Calculated properties

Compound; Space group; Method; Result
Ta₄BSe₅; C2/m; DFT (r2SCAN); "electrons per atom (filled shells, Ta 5d) 3.8; band centre from the Fermi level (filled shells, Ta 5d) -3.55 eV; electrons per atom (filled shells, B 2p) 2.6; band centre from the Fermi level (filled shells, B 2p) -3.95 eV; electrons per atom (filled shells, Se 4p) 4.4; band centre from the Fermi level (filled shells, Se 4p) -3.74 eV"
Rb₃Sb₂OCl₁₀; I4/mmm; r2SCAN+rVV10; calculated band gap with spin-orbit coupling 0.00 eV